orthorhombic Y6Ni2Al (Immm) | DFT-r2SCAN | mean atoms-in-molecules (AIM) basin volume for Y: 21.7 Å³ | mean atoms-in-molecules (AIM) basin volume for Ni: 27.4 Å³ | mean atoms-in-molecules (AIM) basin volume for Al: 41.2 Å³